First-principles data

SnS grown at 400 °C (anion share 0.9) with Na at a doping level of 10^20.15 cm⁻³ by HSE (33% exact exchange) defect energies in mass action => log10 of the holes per cm³ 20.15, log10 of the solubility per cm³ 19.48, supersaturation 0.219 eV
LiZn2GaO4 in Pc, compare: mixture by LDA against the same mixture => energy in LDA above the mixture of its competing phases 1 meV per atom
SnSe grown at 360 °C (anion share 1) with Ag at a doping level of 10^18.5 cm⁻³ by VASP (PBEsol with hybrid band edges) => log10 of the holes per cm³ 18.48, log10 of the compensating charge per cm³ 14.94, log10 of the solubility per cm³ 18.64, supersaturation -0.0261 eV
ThIr2Si2 in P4/nmm, interstitial H by r2SCAN meta-GGA => binding energy of one added H atom -0.20 eV, volume that one added H atom takes up 1.5 Å³, change of the cell's net moment with one H atom added 0.00 μB